* FeRuV<sub>2</sub> (P4/mmm), (100) plane strained biaxially by -0.8%: PBEsol calculated band gap E<sub>g</sub> 0.0 eV